{"compound": "Nb3SnS8", "space_group": "P-3m1", "method": "HSE06+D3(BJ)", "formation enthalpy [eV per atom]": -0.97}
{"compound": "Zr4PdAg", "space_group": "P4/mmm", "method": "r²SCAN", "formation enthalpy [eV per atom]": -0.31}
{"compound": "Hf2NbS3Te3", "space_group": "P3m1", "method": "LDA", "remark": "doubtful: it includes the strain energy of another functional's geometry", "formation enthalpy [eV per atom]": -1.02}
{"compound": "Mg2SnGeN4", "space_group": "Pmn21", "method": "HSE06", "formation enthalpy [eV per atom]": -0.48}
{"compound": "Sc4Ir2Pt", "space_group": "R-3m", "method": "BEEF-vdW", "formation enthalpy [eV per atom]": -0.98}
{"compound": "Ag4TiSe4", "space_group": "I-42m", "method": "PET-OMAD-S+D3(BJ) (machine-learned potential)", "formation enthalpy [eV per atom]": -0.28}
{"compound": "Al3N2P", "space_group": "I-4m2", "method": "LDA", "formation enthalpy [eV per atom]": -1.15}
{"compound": "Rb2LiIrI2Br4", "space_group": "C2/m", "method": "PET-OMAD-S (machine-learned potential)", "formation enthalpy [eV per atom]": -1.18}
{"compound": "Sc6In3P2N", "space_group": "C2/m", "method": "SOGGA11", "formation enthalpy [eV per atom]": -1.09}
{"compound": "RbNaAg2Se2Te4", "space_group": "C2", "method": "PBEsol", "formation enthalpy [eV per atom]": -0.29}
{"compound": "Ca3La3Rh3PdPt2", "space_group": "C2", "method": "PBEsol", "remark": "doubtful: it relaxed to a cell whose proportions differ from the given one's by over 8%", "formation enthalpy [eV per atom]": -0.70}
{"compound": "TiNbSe4", "space_group": "P-3m1", "method": "optB86b-vdW", "formation enthalpy [eV per atom]": -1.01}